{"formula": "hexagonal Ga₃ZnSc₃Ge₂(101̄0) slab", "sg": "P6̄2m, hexagonal", "case": "5.9 Å film", "xc": "r2SCAN+D3(BJ)", "near-Fermi-level density of states (DOS, window half-width ≈ 0.2 eV) [states/eV per atom]": 0.348}
{"formula": "monoclinic AlZn₂Ba₂(010) slab", "sg": "C2/m, monoclinic", "case": "9.9 Å film", "xc": "r²SCAN", "surface energy σ [J m⁻²]": 0.5}
{"formula": "tetragonal La₅NS₄(110) slab", "sg": "I4/mmm, tetragonal", "case": "11.5 Å film", "xc": "HISS", "near-Fermi-level density of states (DOS, window half-width ≈ 0.2 eV) [states/eV per atom]": 0.362}
{"formula": "monoclinic MoW₂ZrS₈", "sg": "Cm, monoclinic", "case": "neutral Li interstitial (Liᵢ), 24-atom cell", "xc": "r2SCAN+SOC", "remark": "doubtful: the cells may differ in a second way, such as a distortion that only some of them made, so their differences needn't come from the stated change", "near-Fermi-level density of states (DOS, window half-width ≈ 0.4 eV) [states/eV per atom]": 0.206}
{"formula": "InAuMgCa", "case": "slab model of the (110) surface, about 12 Å thick (on the ordered crystal's own axes), with Cd for the outermost In", "xc": "MS-B86bl", "calculated bandgap energy [eV]": 0.0}
{"formula": "trigonal niobium(II) sulfide (NbS)", "sg": "P3m1, trigonal", "case": "Gd on the Nb site (GdNb), 1 in 18", "xc": "r²SCAN", "near-Fermi-level density of states (DOS, window half-width ≈ 0.4 eV) [states/eV per atom]": 0.553, "spin polarization near the Fermi level [%]": -1.66, "cell spin magnetic moment [μB]": 6.901, "maximum atom-resolved spin moment [μB]": 6.779}
{"formula": "trigonal Al₃B₅P₅As₃", "sg": "P3m1, trigonal", "case": "Se on the P site (SeP) (site 1 of 5), 1 in 15", "xc": "r²SCAN", "lattice parameter a [Å]": 3.507, "unit cell dimension c [Å]": 23.68, "relative change in volume per atom [%]": 1.150}
{"formula": "orthorhombic GaPtSc", "sg": "Pnma, orthorhombic", "case": "Ti on the Sc site (TiSc), 1 in 8", "xc": "r²SCAN", "lattice parameter a [Å]": 6.245, "b lattice parameter [Å]": 4.336, "unit cell dimension c [Å]": 7.521, "average distance from the dopant site to its 14 nearest neighbors [Å]": 2.955, "relative change in volume per atom [%]": -1.798}